r2SCAN+rVV10 predicts that tetragonal AgBI4 [I-4, tetragonal] has a mass per unit volume of 4.97 g/cm³ and an atomisation energy per atom of 2.68 eV atom⁻¹.